Simulation summary

- a C vacancy near the interface of SiO2 on 4H-SiC(11-20), 0.8 Å into the 4H-SiC from interface 2, at a site bonded to 1 O + 3 Si: HISS (remark: one site in one model; one charge is only metastable; the defect moves or rebonds away from this site; includes a wider rearrangement of the stack; the same calculation in HSE06 missed its lab check) 0/-1 trap level above the valence band edge of 4H-SiC 4.32 eV
- H interstitial near the Al2O3/4H-SiC(0001) interface, 5.2 Å into the 4H-SiC from interface 1, the Si face, (0001), of 4H-SiC against Al2O3, bonded to 1 C + 1 Si at charge +1, bonded to 4 Si at charge -1: TASK (remark: one site in one model; a metastable level in HSE06; the same calculation in HSE06 missed its lab check) +1/0 trap level above the valence band edge of 4H-SiC 2.20 eV, 0/-1 trap level above the valence band edge of 4H-SiC 0.70 eV